Computed values

silver selenide Ag₂Se (space group Pnma, orthorhombic) by r2SCAN with spin–orbit coupling (remark: The undoped crystal's own electrons and holes change the coefficient by 10 μV/K or more up to 10¹⁹ per cm³ at 300 K, up to 10²⁰ at 600 K and up to 10²⁰ at 900 K, and the second set's often at heavier doping and lower temperature too. Those values hang on the gap, and on giving electrons and holes the same relaxation time. r2SCAN usually makes a gap too narrow. HSE06 gives these bands a gap of 0.28 eV) => ni(300 K) 6.6e+18 per cm³, ni(600 K) 3.4e+19 per cm³, ni(900 K) 7.4e+19 per cm³
copper niobium oxide CuNb₁₃O₃₃ (space group C2/m, monoclinic) by r2SCAN with spin–orbit coupling (remark: The undoped crystal's own electrons and holes change the coefficient by 10 μV/K or more up to 10¹⁹ per cm³ at 900 K, and the second set's often at heavier doping and lower temperature too. Those values, of which some even have their sign reversed, hang on the gap, and on giving electrons and holes the same relaxation time. r2SCAN usually makes a gap too narrow. HSE06 gives these bands a gap of 1.96 eV; The holes are so heavy that they may hop rather than move in bands, which the calculation assumes) => ni(600 K) 1.6e+16 per cm³, ni(900 K) 6.5e+17 per cm³
CaCuScSeS2 (space group Cmcm) by HSE06 with spin–orbit coupling => ni(900 K) 4.1e+15 per cm³
zirconium oxide Zr₆O₁₁ (space group Pmm2, orthorhombic) by HSE06 with spin–orbit coupling => ni(600 K) 3.1e+15 per cm³, ni(900 K) 2.1e+17 per cm³
6-MnP4 (space group P-1) by HSE06 with spin–orbit coupling => ni(900 K) 1.8e+16 per cm³
Pt₄SeS₃ (space group P4̄m2, tetragonal) by r2SCAN with spin–orbit coupling (remark: The undoped crystal's own electrons and holes change the coefficient by 10 μV/K or more up to 10¹⁸ per cm³ at 600 K and up to 10¹⁹ at 900 K, and the second set's often at heavier doping and lower temperature too. Those values hang on the gap, and on giving electrons and holes the same relaxation time. r2SCAN usually makes a gap too narrow. HSE06 gives these bands a gap of 1.44 eV) => ni(300 K) 9.9e+14 per cm³, ni(600 K) 6e+17 per cm³, ni(900 K) 7.3e+18 per cm³
zinc platinum oxide ZnPt₃O₆ (space group Cmmm, orthorhombic) by r2SCAN with spin–orbit coupling (remark: The undoped crystal's own electrons and holes change the coefficient by 10 μV/K or more up to 10¹⁹ per cm³ at 600 K and up to 10²⁰ at 900 K, and the second set's often at heavier doping and lower temperature too. Those values hang on the gap, and on giving electrons and holes the same relaxation time. r2SCAN usually makes a gap too narrow. HSE06 gives these bands a gap of 1.12 eV) => ni(300 K) 2.1e+16 per cm³, ni(600 K) 6.4e+18 per cm³, ni(900 K) 4.9e+19 per cm³
scandium nickel phosphide ScNiP (space group Pnma, orthorhombic) by HSE06 with spin–orbit coupling => ni(300 K) 2.1e+19 per cm³, ni(600 K) 5.8e+19 per cm³, ni(900 K) 1.2e+20 per cm³